Compound & Space group & measured & Functional & Remark & net magnetization [μB/atom] \\
\hline
Be4Te3Se & P-43m & - & DFT (r2SCAN) & - & 0.00 \\
Hf$_{4}$N & Pm$\bar{3}$m & - & DFT (r2SCAN) & - & 0.00 \\
GaCsTe$_{2}$ & P4$_{1}$2$_{1}$2 & - & r2SCAN+rVV10 & - & 0.00 \\
KBa3Ti2Nb2O12 & P-4m2 & - & DFT (r2SCAN) & - & 0.00 \\
WSi12P6 & R-3 & - & DFT (r2SCAN) & - & 0.02 \\
Hg$_{2}$SiSe$_{4}$ & I4$_{1}$/a & - & r2SCAN+rVV10 & - & 0.00 \\
Hf4Pd3Se & Amm2 & - & DFT (r2SCAN) & - & 0.00 \\
Nb$_{4}$CN$_{2}$ & Cmmm & - & DFT (r2SCAN) & - & 0.00 \\
W$_{2}$Y$_{3}$Li$_{3}$O$_{12}$ & Ia$\bar{3}$d & - & DFT (r2SCAN) & - & 0.00 \\
Sm$_{3}$O$_{7}$P & P2$_{1}$/c & - & DFT (r2SCAN) & 4f moments left out & 0.00 \\
CdZnAs4 & F222 & - & r2SCAN+rVV10 & - & 0.00 \\
Al$_{2}$Tc$_{4}$Nb$_{3}$ & I4/mmm & - & DFT (r2SCAN) & - & 0.00 \\
Al$_{3}$Sc$_{3}$C$_{2}$O$_{5}$ & P6$_{3}$/mmc & - & r2SCAN+rVV10 & - & 0.00 \\
BeGaNS & R3m & - & DFT (r2SCAN) & - & 0.00 \\
Sc$_{2}$LuNdO$_{6}$ & Pmc2$_{1}$ & - & DFT (r2SCAN) & 4f moments left out & 0.00 \\
AlFeBP$_{3}$O$_{12}$ & P$\bar{6}$ & - & r2SCAN+U & - & 0.00 \\
Bi$_{3}$Te & P$\bar{3}$m1 & - & r2SCAN+rVV10 & - & 0.00 \\
MoNb$_{6}$B$_{8}$C$_{3}$ & P$\bar{3}$m1 & - & DFT (r2SCAN) & - & 0.00 \\
Ni$_{2}$CuO$_{3}$ & C2/m & - & r2SCAN+U+rVV10 & - & 0.00 \\
TmB₃O₆ & Ibam, orthorhombic & - & DFT (r2SCAN) & 4f moments left out & 0.00 \\
Fe$_{2}$O$_{3}$ & Cmc2$_{1}$ & Fe2O3 (γ (maghemite), cubic): saturation moment per atom = 0.48 μB & r2SCAN+U & - & 0.00 \\
Mo$_{3}$TiN$_{4}$ & Fmm2 & - & DFT (r2SCAN) & - & 0.00 \\
VCrFe$_{2}$O$_{6}$ & R3 & - & r2SCAN+U & - & 0.00 \\
NiAs-type VTe & - & - & r2SCANh & - & 0.00 \\
HfGeVN$_{4}$ & P4$_{1}$22 & - & DFT (r2SCAN) & - & 0.00 \\
InPF$_{6}$ & R$\bar{3}$ & - & DFT (r2SCAN) & - & 0.00 \\
Cu$_{5}$Ca$_{3}$O$_{8}$ & P4/mmm & - & r2SCAN+U & the magnetic order is undecided & 0.06 \\
Sc$_{4}$SbTe$_{3}$ & Pm$\bar{3}$m & - & r2SCAN+rVV10 & - & 0.00 \\
stannite-type CdCu$_{2}$SiTe$_{4}$ & - & - & HSE06+D3 & - & 0.00 \\
Li$_{2}$H & R$\bar{3}$m & - & r2SCAN+D3 & - & 0.00 \\
NiLi$_{2}$GeO$_{4}$ & C2/m & - & hybrid DFT (HSE06) & - & 0.00 \\
Ga$_{2}$AuCuTe$_{4}$ & I$\bar{4}$ & - & DFT (r2SCAN) & - & 0.00 \\